Calculations on a (110)-oriented surface of tetrataenite (NiFe) (8.7 Å thick film) with DFT (r2SCAN) yield an E_vac − EF of 4.57 eV. Calculations on HfO2 [Pca21] with MACE-MPA-0 (machine-learned potential) yield a formation energy of -3.71 eV per atom. When HfO2 (phase not stated) is measured, the formation enthalpy is -1113 kJ/mol (298 K).